## 3C-silicon carbide, Nb replacing C (NbC), charge state +1, off-center Nb, free-carrier scattering neglected
r2SCAN + T-matrix and Boltzmann transport results
remark: this method missed its lab check on dopants that give free carriers; the defect's scattering is probably a little low; may not be converged in the phonon mesh
defect concentration for a 10% reduction in lattice thermal conductivity at 300 K: 1.3e+18 per cm³
defect concentration for a 50% reduction in lattice thermal conductivity at 300 K: 3.1e+19 per cm³

## ZnInGaO4 (indium gallium zinc oxide) in R3m, Ti replacing Zn (TiZn), orientationally averaged, ordered configuration, +2 charge state, without scattering by free carriers
HSE06 (partly with r2SCAN force constants) + T-matrix and Boltzmann transport results
remark: the same calculation in r2SCAN missed its lab check on dopants that give free carriers; the defect's scattering is probably a little low; the real, disordered material conducts heat much less well
defect concentration for a 10% reduction in lattice thermal conductivity at 300 K: 5.8e+19 per cm³

## zinc-blende GaAs in F-43m, Te on As's site, charge +1, no free-carrier scattering
PBEsol (partly with r2SCAN force constants) + T-matrix and Boltzmann transport results
remark: the same calculation in r2SCAN missed its lab check on dopants that give free carriers; the defect's scattering is probably a little low
defect concentration for a 10% reduction in lattice thermal conductivity at 300 K: 2.7e+19 per cm³
defect concentration for a 50% reduction in lattice thermal conductivity at 300 K: 5.1e+20 per cm³

## C in Fd-3m, Bi on C's site, charge +1, no free-carrier scattering
HSE06 (partly with r2SCAN force constants) + T-matrix and Boltzmann transport results
remark: the same calculation in r2SCAN missed its lab check on dopants that give free carriers; from a small supercell, whose images affect the defect strongly
defect concentration for a 10% reduction in lattice thermal conductivity at 300 K: 8.9e+17 per cm³
defect concentration for a 50% reduction in lattice thermal conductivity at 300 K: 1.4e+19 per cm³

## c-silicon, B interstitial defect (B_i), charge state +1, free-carrier scattering neglected
HSE06 (partly with r2SCAN force constants) + T-matrix and Boltzmann transport results
remark: the same calculation in r2SCAN missed its lab check on dopants that give free carriers; from a small supercell, whose images affect the defect strongly
defect concentration for a 10% reduction in lattice thermal conductivity at 300 K: 1.5e+19 per cm³
defect concentration for a 50% reduction in lattice thermal conductivity at 300 K: 4.2e+20 per cm³

## monoclinic hafnium oxide, P replacing O (PO), O site with CN = 3, charge q = +5, P off-site after optimization, akin to a close interstitial–vacancy pair, carrier scattering excluded, directional avg.
r2SCAN + T-matrix and Boltzmann transport results
remark: this method missed its lab check on dopants that give free carriers; the defect's scattering is probably a little low; the host's anharmonic force constants fit less well than usual
defect concentration for a 10% reduction in lattice thermal conductivity at 300 K: 1.8e+19 per cm³
defect concentration for a 50% reduction in lattice thermal conductivity at 300 K: 2.7e+20 per cm³

## α-alumina, F replacing O (FO), orientationally averaged, -1 charge state, F displaced on relaxation into an interstitial–vacancy-like pair, without phonon–carrier scattering
HSE06 (partly with r2SCAN force constants) + T-matrix and Boltzmann transport results
remark: the same calculation in r2SCAN missed its lab check on dopants that give free carriers; the defect's scattering is probably a little low
defect concentration for a 10% reduction in lattice thermal conductivity at 300 K: 1.8e+19 per cm³
defect concentration for a 50% reduction in lattice thermal conductivity at 300 K: 2.5e+20 per cm³

## α-gallium oxide in R-3c, P replacing Ga (PGa), direction-averaged, defect charge +2, carrier-phonon scattering not included
r2SCAN + T-matrix and Boltzmann transport results
remark: this method missed its lab check on dopants that give free carriers; the defect's scattering is probably a little low
defect concentration for a 10% reduction in lattice thermal conductivity at 300 K: 1.2e+20 per cm³